Calculated properties

crystal, case, method, remark, E_B(Zn 2p3/2) − E_B(substrate Zn 2p3/2) [eV]
clean wurtzite ZnO(101̄0), "surface Zn atom (bonded to 3 O, and to F of the adsorbate; level with the adsorbate-free surface's top heavy atom) beside the adsorbed product of the step WF6 → WF5* + F*, surface coverage 0.75 nm⁻²", HSE06 ΔSCF on r2SCAN+rVV10 geometries, "its lab check passed, but had no case like this; the product may have lower forms", 0.30